DFT results

With DFT (PBEsol), we obtain for the band of the antisymmetric C-H stretch of CH3 bonded to Al (4 modes per cell) at the reacting site after the step O-SiMe3* + AlMe3 → O-AlMe2* + SiMe4 (earlier: SiMe3(NMe2) binds at O-H and loses NMe2 as HNMe2) on α-cristobalite SiO2(101) slab bearing 4.9 single silanols (≡Si-OH) per square nanometer of surface (1.6 nm² cell) (remark: not checked against measurements; the product may have lower forms) an infrared intensity (per cell, field normal to the surface) of 16 km/mol. Calculations on the band of the antisymmetric C-H stretch of CH3 bonded to Si (6 modes per cell) at the reacting site after the step Si-H* + SiMe3(NMe2) → Si-SiMe3* + HNMe2 on Si(100)-(2×1), with one H on each dimer atom (1.2 nm² cell) with r2SCAN+rVV10 (remark: not checked against measurements; the product may have lower forms) yield an infrared intensity (per cell, field normal to the surface) of 16 km/mol.